First-principles data

Crystal	Symmetry	Theory	Remark	Result	experimental value
Li7Sr2CuN4	No. 44	DFT (r2SCAN)	-	V/N 13.7 Å3/atom	-
FeBe3	No. 221	DFT (PBE)	-	V/N 8.5 Å3/atom	-
Al2O3: α-Al2O3 with 4 N added and 2 O removed, in charge state −2, structure 01bd7c	-	our DFT code (PBEsol)	-	energy relative to the initial configuration -0.68 eV	-
TiSeCl	No. 11	r2SCAN+rVV10	-	formation energy per atom -1.62 eV atom⁻¹	-
PbOF	P-4m2	DFT (r2SCAN)	-	calculated band gap 0.23 eV	-
Na2PbF6 (sodium hexafluoroplumbate)	No. 148	r2SCAN+rVV10	-	calculated band gap 3.99 eV	-
F–Si(O)–NH–Si–CH3 dimers at +1% strain	-	DFT (PBE)	-	steric and strain contribution to the energy 0.63 eV per dimer	-
CdSb2O4	No. 11	r2SCAN+D4	-	V/N 16.1 Å3/atom	-
Pt/Co/Ir(111) at −2% strain, 200 °C	-	VASP (RPBE)	-	εd -2.52 eV; lowest ΔE for place exchange with the second layer 0.79 eV; C-O bond stretching frequency of CO in the on-top position 2062 cm-1; T_des 161 K	-
rutile titania	-	DFT (r2SCAN)	-	crystallographic density Dx 4.25 g/cc; cohesive energy (E_coh) 6.77 eV atom⁻¹	density 4.23 g/cm³ (rutile), cohesive energy 6.6 eV per atom (rutile)
Ge with 10% Si, doped with 10^20.1 cm⁻³ Ga, grown at 800 °C	-	VASP (PBEsol)	an upper limit	common logarithm of the compensating charge per cubic centimetre 12	-
EuRu2Ga2B	P4/mmm	DFT (r2SCAN)	-	largest site-resolved magnetic moment 6.62 μ_B; magnetisation μ0M 0.00 T; modulus of the electron spin polarization P(EF) 0.0 %; energy of the lowest non-ferromagnetic order relative to the ferromagnetic state -16 meV per magnetic atom	-